When tetragonal Sr4Ag2O (space group I4/mmm, no. 139) is calculated with r2SCAN meta-GGA, the bulk modulus is 35 GPa. When Pt2Cu5Au (space group I4/mmm) is calculated with r2SCAN meta-GGA, the bulk modulus is 188 GPa. When tetragonal MgAs2O4 (space group P4_2/mbc, no. 135) is calculated with r2SCAN meta-GGA, the bulk modulus is 63 GPa. When monoclinic Mg6MnGa2 (space group Cm, no. 8) is calculated with r2SCAN meta-GGA, the bulk modulus is 48 GPa. When Sc4Ga3Sn (space group Pmm2) is calculated with r2SCAN meta-GGA, the bulk modulus is 81 GPa. When rhombohedral BiNiO3 (space group R3, no. 146) is calculated with r2SCAN+U, the bulk modulus is 119 GPa. We ran r2SCAN meta-GGA on TmPtAl (space group Pnma) and found that its bulk modulus is 129 GPa. When monoclinic Ba6Bi2SbP (space group P2_1/c, no. 14) is calculated with r2SCAN+rVV10, the bulk modulus is 26 GPa. When cubic MnCoRhGe (space group F-43m, no. 216) is calculated with r2SCAN meta-GGA, the bulk modulus is 198 GPa. We ran r2SCAN meta-GGA on hexagonal YNiPtGa (space group P6_3mc, no. 186) and found that its bulk modulus is 110 GPa. When Sc4PdAl3 (space group P4/mmm) is calculated with r2SCAN meta-GGA, the bulk modulus is 90 GPa. When La3Co2In4 (space group P-6) is calculated with r2SCAN meta-GGA, the bulk modulus is 62 GPa. When CoPdP (space group P4/nmm) is calculated with r2SCAN meta-GGA, the bulk modulus is 198 GPa. We ran r2SCAN meta-GGA on hexagonal Co6RhIr (space group P-6m2, no. 187) and found that its bulk modulus is 241 GPa. When monoclinic Ti2TeSe3 (space group Pm, no. 6) is calculated with r2SCAN+rVV10, the bulk modulus is 33 GPa. We ran r2SCAN+U on perovskite NaMnF3 and found that its bulk modulus is 67 GPa. We ran r2SCAN meta-GGA on Na2AgInF6 (space group R3) and found that its bulk modulus is 47 GPa. We ran r2SCAN meta-GGA on tetragonal W3Mo4 (space group I4/mmm, no. 139) and found that its bulk modulus is 292 GPa. We ran r2SCAN meta-GGA on tetragonal Ta4Nb5Ru (space group P4/mmm, no. 123) and found that its bulk modulus is 201 GPa. We ran r2SCAN meta-GGA on monoclinic RhSbO4 (space group P2_1/c, no. 14) and found that its bulk modulus is 221 GPa. When Sm-123 (Ba2SmCu3O7) is calculated with r2SCAN meta-GGA, the bulk modulus is 127 GPa. We ran r2SCAN meta-GGA on Mg4Al3 (space group P6/mmm) and found that its bulk modulus is 55 GPa. We ran r2SCAN meta-GGA on Zr2MnNi9 (space group P4/mmm) and found that its bulk modulus is 183 GPa. We ran r2SCAN+rVV10 on HfNbSe4 (space group C2/m) and found that its bulk modulus is 39 GPa.